Simulation summary

Q: What does rev-vdW-DF2 give for the band of the antisymmetric C-H stretch of CH3 bonded to N (the higher in wavenumber of 2 such; 3 modes per cell) at the reacting site after the step O-H* + Hf(NMe2)4 → O-Hf(NMe2)3* + HNMe2 on Ge(100)-(2×1):H,OH (one of each per dimer, OH at the same end of every dimer in a row) (cell covering 1.3 square nanometres) (remark: the product may have lower forms)?
A: The average bond length for the stretching mode is 1.102 angstrom.

Task: estimate the rev-vdW-DF2 result for the band of the Ge-H stretch of GeH bonded to two Ge and Si (mixed with the Ge-H stretch of GeH bonded to Ge and two Si; one mode per cell) on Si0.5Ge0.5(100), with OH on each dimer's Si and H on its Ge, on alternate sides of the row (cell covering 1.2 square nanometres) (remark: one random arrangement of the alloy).
Answer: average bond length for the stretching mode 1.557 angstrom

Q: What does rev-vdW-DF2 give for the band of the O-H stretch of OH bonded to Si (9 modes per cell) on fully OH-passivated Si(111) (one group on each first-layer atom) (cell covering 1.2 square nanometres) (remark: an idealized termination)?
A: The average bond length for the stretching mode is 0.976 angstrom.

Q: What does rev-vdW-DF2 give for the band of the symmetric Si-C stretch of CH3 bonded to Si (mixed with the skeletal bend at Al bonded to four N; one mode per cell) at the reacting site after the step SiMe3(NMe2) → SiMe3* + NMe2* on bare AlN(10-10) (cell covering 0.9 square nanometres) (remark: the product may have lower forms)?
A: The average bond length for the stretching mode is 1.879 angstrom.

Task: estimate the PBEsol result for the band of the O-H stretch of hydrogen-bonded OH bonded to Si (the highest in wavenumber of 3 such; one mode per cell) at the reacting site before the step O-H* + SiMe3Cl → O-SiMe3* + HCl on a-SiO₂ (4.1 OH/nm²) (cell covering 1.5 square nanometres) (remark: one small patch, and a learned potential made the glass).
Answer: average bond length for the stretching mode 0.984 angstrom

Q: What does PBEsol give for the band of the C-C stretch of CH bonded to two C (mixed with the bend of CH bonded to two C; the highest in wavenumber of 3 such; 2 modes per cell) at the reacting site after the step aniline → NHPh* + H* (aniline dissociates at a bond to H) on bare Cu(111) (0.9 nm² cell) (remark: the product may have lower forms)?
A: The average bond length for the stretching mode is 1.398 angstrom.

Q: What does PBEsol give for the band of the N-H stretch of hydrogen-bonded NH2 bonded to Hf and Si (one mode per cell) at the reacting site after the step N-HfCl3* + NH3 → N-HfCl2(NH2)* + HCl (earlier: HfCl4 binds at N-H and loses Cl as HCl) on β-Si3N4(0001) with 6.0 NH2 and 6.0 NH per nm² (1.5 nm² cell) (remark: the product may have lower forms)?
A: The average bond length for the stretching mode is 1.052 angstrom.

Q: What does r²SCAN+rVV10 give for the band of the symmetric C-H stretch of CH3 bonded to C (one mode per cell) at the reacting site after the step EtSH → SEt* + H* (EtSH dissociates at a bond to H) on uncovered (0001) face of cobalt (cell covering 0.8 square nanometres) (remark: the product may have lower forms)?
A: The average bond length for the stretching mode is 1.094 angstrom and the Cartesian interatomic force constant along the bond is 29.5 eV/Å².

Task: estimate the rev-vdW-DF2 result for the band of the symmetric Ru-F stretch of F bonded to three Ru (one mode per cell) at the reacting site before the step F* + H* → HF (earlier: HF dissociates at a bond to H) on uncovered (0001) face of ruthenium (cell covering 1.0 square nanometres).
Answer: average bond length for the stretching mode 2.261 angstrom

Task: estimate the rev-vdW-DF2 result for the band of the O-H stretch of weakly hydrogen-bonded OH bonded to three La (one mode per cell) on hydroxylated hexagonal La2O3(0001), with 10.0 OH per nm² (1.2 nm² cell) (remark: one of several forms of this termination).
Answer: average bond length for the stretching mode 0.977 angstrom

Task: estimate the r²SCAN+rVV10 result for the band of the O-H stretch of OH bonded to two Hf (one mode per cell) at the reacting site after the step OH* + CF3COOH → O2CCF3* + H2O on hydroxylated m-HfO₂(1̄11) (2.3 terminal OH and 2.3 μ-OH per nm²) (cell covering 1.3 square nanometres) (remark: the product may have lower forms).
Answer: average bond length for the stretching mode 0.962 angstrom and Cartesian interatomic force constant along the bond 49.4 eV/Å²

Q: What does r²SCAN+rVV10 give for the band of the C-H stretch of CH bonded to three C (mixed with the motion of the slab's own bonds; 16 modes per cell) on diamond(100)-(2×1), with one H on each dimer atom (cell covering 1.0 square nanometres)?
A: The average bond length for the stretching mode is 1.097 angstrom and the Cartesian interatomic force constant along the bond is 28.9 eV/Å².

Q: What does PBEsol give for the band of the antisymmetric C-H stretch of CH3 bonded to Si (6 modes per cell) at the reacting site after the step O-H* + SiMe3(NMe2) → O-SiMe3* + HNMe2 on (0001) face of 4H-SiC with each surface silicon capped by a single OH group (cell covering 1.0 square nanometres) (remark: an idealized termination; the product may have lower forms)?
A: The average bond length for the stretching mode is 1.102 angstrom.

Task: estimate the r²SCAN+rVV10 result for the band of the symmetric C-H stretch of CH3 bonded to Si (3 modes per cell) at the reacting site after the step O-H* + SiMe3(NMe2) → O-SiMe3* + HNMe2 on hydroxylated (0001) surface of α-Al₂O₃ at a bridging OH coverage of 15.3 nm⁻² (cell covering 1.4 square nanometres) (remark: the product may have lower forms).
Answer: average bond length for the stretching mode 1.095 angstrom and Cartesian interatomic force constant along the bond 29.8 eV/Å²